| Compound | Method | Work of separation [J/m²] | Shortest distance across [Å] | Interface dipole [eV] |
|---|---|---|---|---|
| P-3m1 SrMg2N2(0001) on P-3m1 Ge2Sb2Te5(0001) | r²SCAN+rVV10 | 0.49 | 2.97 | -0.73 |